Calculations on FeRuRhGe [F-43m, cubic] with r2SCAN meta-GGA yield a N(E) within ~0.2 eV of E_F of 0.544 states/eV per atom, a mean Fermi speed of 2.701 10⁵ m/s, a spin polarization P close to the Fermi level of -38.53 % and a maximum local spin moment of 3.272 μ_B.
With r2SCAN+rVV10, we obtain for Hf2PdNi3Al2 [P-4m2, tetragonal] a formation energy per atom of -0.66 eV/atom.